With r²SCAN molecular dynamics, we obtain for the recoil ejection of Al from the surface of rearranged form of amorphous Al2O3 with F (kick along the outward normal to the Al atom, which has 3 Al-O and 1 Al-F bonds to the surface and lies 2.74 Å below the highest atom, 1.11 nm² cell at 0 K) (remark: not checked against measurements; it probably comes clear as an ion, and the cost of making it neutral is counted; a learned potential made the glass) an est. post-escape outward K.E. of Al (recoil energy 20.64 eV) of 0.61 eV.